Computed values

Nb$_3$Se$_5$Cl$_7$ in P2$_1$/m, no. 11, using the r2SCAN-rVV10 relaxed structure; HSE06 with spin-orbit coupling; computed least direct gap: 2.03 eV; vs lab value: band gap = 1.49 eV (monoclinic, 300 K)